First-principles data

## reduced-density amorphous InGaZnO4 (ρ = 5.53 g cm⁻³), In atom (bonded to 5 O; 3.30 Å from the defect) at an O vacancy (charge +2; the missing O was bonded to 2 In and 1 Ga; nearest metals In at 2.2 Å, Ga at 2.3 Å, In at 2.4 Å, In at 3.3 Å and Ga at 3.6 Å)
LAK on r2SCAN geometries results
remark: such values missed their lab check, which had only other elements; a learned potential made the glass
quadrupole coupling C_Q of ¹¹⁵In: 174 MHz